Compound	System	Method	Remark	Stable charge state across the a-InGaZn4O7 band gap [e]
interstitial In near the a-HfO2/a-InGaZn4O7 interface	6.8 Å into the amorphous InGaZn4O7 from interface 1, bonded to 5 O at charge +3	TASK	one site in one model; shallow levels aren't counted; includes a wider rearrangement of the stack; the defect moves or rebonds away from this site	3